RPBE on r2SCAN+rVV10 geometries gives one Al atom on free-standing pristine monolayer 1T-ZrS2 (remark: the same calculation in r2SCAN+rVV10 missed its lab check) a binding energy at the most stable site, relative to the free atom (positive = bound) of 2.27 eV. PBEsol on rescaled r2SCAN geometries gives the substitutional-interstitial Mn-H pair (Mn on the Ir site) in iridium (Ir) (Fm3̄m) (supercell of 108 sites, pair distance 1.98 Å, 4 shared host neighbours, H with 5 neighbouring Ir) (remark: not checked against measurements) a binding energy (positive for attraction) of 0.162 eV.